Task: estimate the r2SCAN+rVV10 result for the fcc Pt(100)/triclinic HfZrO4(101) [baddeleyite (-101)] interface (remark: this method failed a lab check: work of separation).
Answer: work of separation 1.63 J/m²

Task: estimate the r2SCAN+rVV10 result for the WC-type MoP(10-10)/hexagonal Mg3BN3(10-10) interface.
Answer: shortest distance across 1.68 Å and interface dipole 1.70 eV

Q: What does r2SCAN+rVV10 give for the cubic YMg(110)/cubic InAs(110) interface?
A: The shortest distance across is 2.77 Å and the interface dipole is -0.41 eV.

Q: What does r2SCAN with HSE06 band edges give for a LaGa2/AlP(110) Schottky junction (remark: this method failed its lab check)?
A: The electron barrier is 0.65 eV and the hole barrier is 1.60 eV.

Q: What does HSE06 with spin–orbit coupling give for the Al0.9375Ga0.0625As0.375P0.625/GaAs interface, coherently strained to (110)-oriented GaAs?
A: The electron barrier from the first layer into the second is 0.059 eV, the hole barrier from the first layer into the second is -0.743 eV, the calculated first layer's gap is 1.989 eV and the calculated second layer's gap is 1.304 eV.

Q: What does r2SCAN give for amorphous SiO2/largely crystalline HfO2 with an oxide layer of 75% Zr and 25% La (remark: a learned potential made the glass)?
A: The threshold shift is -0.254 V, the added thickness is 2.717 Å and the energy per cation from its crystalline oxide is 0.102 eV.

Task: estimate the r2SCAN+rVV10 result for the tetragonal CdZnTe2(100) [zincblende (110)]/orthorhombic Bi2S3(100) interface.
Answer: work of separation 0.24 J/m², shortest distance across 2.68 Å and interface dipole 0.10 eV

Q: What does r2SCAN+rVV10 with HSE06 band edges give for Fm-3m ZrN(100) on Fm-3m Rb2SnCl6(100) (remark: this method failed a lab check: a barrier's change between two metals on one substrate)?
A: The electron barrier is 0.66 eV and the hole barrier is 3.11 eV.

Task: estimate the HSE06 with r2SCAN's spin-orbit shift result for a vertical Mo0.5W0.5Se2/WSSe heterostructure of monolayers.
Answer: calculated lower sheet's gap 1.904 eV and calculated upper sheet's gap 1.759 eV

Task: estimate the r2SCAN result for the crystalline Pd3Nb–a-HfO2 interface, with 7 O/nm² at the interface (remark: a learned potential made the glass; this method failed its lab check).
Answer: effective work function 5.275 eV

Task: estimate the r2SCAN+rVV10 result for La-ended X1 oxyorthosilicate-type La2SiO5(010) with a Cr(110) overlayer (remark: this method failed a lab check: a work of adhesion's change between two substrates).
Answer: work of separation 1.37 J/m², work of adhesion (at most twice the metal's surface energy) 1.37 J/m² and contact angle 124 degrees

Q: What does r2SCAN+rVV10 give for the cubic MgSe(100)/trigonal CaMg2As2(0001) interface?
A: The work of separation is 0.67 J/m², the shortest distance across is 2.67 Å and the interface dipole is 0.36 eV.